monoclinic gallium oxide, substitutional Al impurity at the Ga site, neutral defect on the tetrahedral Ga site; DFT-r2SCAN; d(Al–O) for the 3 closest O atoms 1.77 Å; stretching force constant between aluminum and each of its 3 nearest oxygen atoms 13.7 eV/Å²; distance between Al and its 4th closest O neighbour 1.80 Å; spring constant along the line from aluminum to the 4th closest oxygen atom 10.6 eV/Å²